Calculated properties

## NdGa (Cmcm)
DFT (PBE) results
E_form: -0.59 eV atom⁻¹

## spinel Mn2CdO4, double counting: following, kelvin: 600
PBEsol+DMFT at 600 K, paramagnetic results
DMFT-calculated electronic gap of the paramagnet: 2.1 eV
max. long-lived local moment mz (DMFT, PM phase): 3.9 Bohr magnetons
maximum instantaneous local moment along a single axis (DMFT): 3.99 Bohr magnetons